First-principles data

Calculations on the (001) surface of La14Ti12O45 (P1) with r2SCAN yield a surface energy σ of 0.9 J/m^2.